optB88-vdW on rev-vdW-DF2 geometries gives an ordered monolayer of the carboxylic acid C7H6O2 (R-COOH → RCOO* + ½ H2, R = phenyl) on bare Co(0001) substrate (3.17 × 10¹⁴ molecules/cm², 1 per cell) (remark: not checked against measurements; uncertain by about 0.2 μB) a change in the ferromagnetic slab's spin magnetic moment on monolayer formation of -0.1 μB per molecule.